{"compound": "Ga₅Bi₃O₁₂", "space_group": "Ia3̄d, No. 230", "method": "r²SCAN shifted to the HSE06 gap", "onset of direct absorption at 10 per μm [eV]": 4.72, "direct absorption at 589 nm [per μm]": 0.00, "efficiency of an ideal solar cell 0.5 μm thick by direct absorption [%]": 0.0}
{"compound": "calcium indate", "space_group": "Fd3̄m, No. 227", "method": "r²SCAN shifted to the HSE06 gap", "onset of direct absorption at 10 per μm [eV]": 4.75, "direct absorption at 589 nm [per μm]": 0.00, "efficiency of an ideal solar cell 0.5 μm thick by direct absorption [%]": 0.0}
{"compound": "rock-salt sodium bromide", "space_group": "Fm3̄m, No. 225", "method": "r²SCAN+rVV10 shifted to the HSE06 gap", "onset of direct absorption at 10 per μm [eV]": 6.24, "direct absorption at 589 nm [per μm]": 0.00, "efficiency of an ideal solar cell 0.5 μm thick by direct absorption [%]": 0.0}
{"compound": "elpasolite Cs2KInF6", "space_group": "Fm-3m", "method": "r²SCAN shifted to the HSE06 gap", "onset of direct absorption at 10 per μm [eV]": 8.65, "direct absorption at 589 nm [per μm]": 0.00, "efficiency of an ideal solar cell 0.5 μm thick by direct absorption [%]": 0.0}
{"compound": "Fe₂YBaO₅", "space_group": "P4/mmm, No. 123", "method": "r²SCAN+U shifted to the HSE06 gap", "onset of direct absorption at 10 per μm [eV]": 1.67, "efficiency of an ideal solar cell 0.5 μm thick by direct absorption [%]": 28.2}
{"compound": "Rb2AgBrF3", "space_group": "Amm2", "method": "r²SCAN shifted to the HSE06 gap", "onset of direct absorption at 10 per μm [eV]": 1.96, "efficiency of an ideal solar cell 0.5 μm thick by direct absorption [%]": 10.9}
{"compound": "RaTiO3", "space_group": "Pm-3m", "method": "r²SCAN shifted to the HSE06 gap", "onset of direct absorption at 10 per μm [eV]": 3.54, "direct absorption at 589 nm [per μm]": 0.00, "efficiency of an ideal solar cell 0.5 μm thick by direct absorption [%]": 4.0}
{"compound": "RbTaBr6", "space_group": "F-43m", "method": "r²SCAN+rVV10 shifted to the HSE06 gap", "onset of direct absorption at 10 per μm [eV]": 3.26, "direct absorption at 589 nm [per μm]": 0.00, "efficiency of an ideal solar cell 0.5 μm thick by direct absorption [%]": 5.7}